With r2SCAN with HSE06 band edges, we obtain for a Te antisite on the Bi site in Bi2Te2O5(TeO3)2 in P2_1/c, no. 14 (4e site at (0.14, 0.12, 0.08), most favorable growth conditions for the defect) (remark: further charges may be stable) a defect formation energy at the valence band maximum (q = +1) of -1.87 eV.
Calculations on a (001)-oriented surface of Sr2Ir4InSb3 in P-4m2, no. 115 (top layer Sr, then Ir) with r2SCAN meta-GGA yield a WF of 2.1 eV.
With HSE06 hybrid DFT, we obtain for a (100)-oriented surface of RbY3F10 in Fm-3m, no. 225 (top layer Y, then half a layer of Rb and 4 F, from the bulk band edges) an ionization energy of 9.0 eV.
Calculations on the (010) surface of Sr2NiUO6 in P21/c (ending in half a plane of O over half a plane of O and Sr) with r2SCAN+U yield a calculated E_gap at the surface of 1.67 eV.
With r2SCAN meta-GGA, we obtain for a (111)-oriented surface of bismuth niobate in C2/c, no. 15 (top layer O, then O and BiO2) a half the trace of the surface stress tensor (tensile positive) of 0.4 N/m.
Calculations on a random alloy of Zn0.857Pb0.143Se in F-43m with r2SCAN meta-GGA (remark: The cell didn't keep the structure that is given, since its atoms moved up to 1.3 Å from their sites, so its values are those of a distorted form) yield an E_form of -0.8 eV/atom.
Calculations on Mg substituting for In adjacent to an In vacancy in bixbyite indium oxide with r2SCAN meta-GGA (remark: the host may rearrange around v_In(+1)) yield an association energy for Mg_{In}¹⁻ + V_{In}¹⁺ -> (Mg_{In}–V_{In})⁰ (> 0 is attractive) of 0.93 eV.
Calculations on a S antisite on the In site in cubic zinc indium sulfide with HSE06 hybrid DFT yield a (1+/0) defect level above the top of the valence band of 0.94 eV, a (1+/0) defect level below the bottom of the conduction band of 1.42 eV, a (0/1−) defect level above the top of the valence band of 1.71 eV and a (0/1−) defect level below the bottom of the conduction band of 0.65 eV.
Calculations on a B vacancy in BiSc(BO3)2 in R-3, no. 148 with HSE06 hybrid DFT yield a (2+/1+) defect level above the top of the valence band of 0.85 eV, a (2+/1+) defect level below the bottom of the conduction band of 4.28 eV, a (1+/3−) defect level above the top of the valence band of 1.65 eV and a (1+/3−) defect level below the bottom of the conduction band of 3.48 eV.
Calculations on a (10-10)-oriented surface of Sc6MnSb2 in P-62m, no. 189 (top layer Sc, then Sb) with r2SCAN meta-GGA yield a WF of 3.4 eV.
With r2SCAN+rVV10, we obtain for the (11-20) surface of cinnabar (HgS) in P3221 (ending in S over 2 Hg, from the bulk band edges) an E_vac − E_CBM of 4.6 eV.
Calculations on the (021) surface of WP2 in Cmc21 (ending in half a plane of P over P and W and, on the other side, ending in half a plane of P over P and P) with r2SCAN meta-GGA yield an avg. surface energy γs of 1.64 J/m2 and a half the trace of the mean surface stress tensor (tensile positive) of 3.5 N/m.